First-principles data

Crystal; Space group; Theory; Result
trigonal InSbSe; P3m1, trigonal; r²SCAN+rVV10; "crystal density 5.55 g/cm³; energy relative to the most stable decomposition products 27 meV atom⁻¹; atomisation energy per atom 3.12 eV/atom"
monoclinic CuGaTeSe; Cc, monoclinic; r²SCAN+rVV10; "crystal density 5.84 g/cm³; energy relative to the most stable decomposition products 14 meV atom⁻¹; atomisation energy per atom 3.51 eV/atom"
monoclinic Sc5O7; C2/m, monoclinic; r2SCAN; "crystal density 4.27 g/cm³; energy relative to the most stable decomposition products 57 meV atom⁻¹; atomisation energy per atom 7.03 eV/atom; N(EF) 0.12 per eV per atom"
trigonal V2CH2; P-3m1, trigonal; r2SCAN; "crystal density 5.27 g/cm³; energy relative to the most stable decomposition products 3 meV atom⁻¹; atomisation energy per atom 4.77 eV/atom; N(EF) 0.52 per eV per atom"
monoclinic LaWO4I; Pc, monoclinic; r²SCAN+U; "crystal density 6.84 g/cm³; energy relative to the most stable decomposition products -12 meV atom⁻¹"
rhombohedral UHf3C4; R-3m, rhombohedral; r2SCAN; "crystal density 12.88 g/cm³; energy relative to the most stable decomposition products 10 meV atom⁻¹; atomisation energy per atom 7.75 eV/atom; N(EF) 0.34 per eV per atom"
monoclinic MgZr2O5; C2/c, monoclinic; r2SCAN; "crystal density 4.99 g/cm³; energy relative to the most stable decomposition products 89 meV atom⁻¹; atomisation energy per atom 6.87 eV/atom"
LaPt3Ga2; P6/mmm; r2SCAN; "crystal density 13.06 g/cm³; energy relative to the most stable decomposition products -7 meV atom⁻¹; atomisation energy per atom 5.45 eV/atom; N(EF) 0.31 per eV per atom"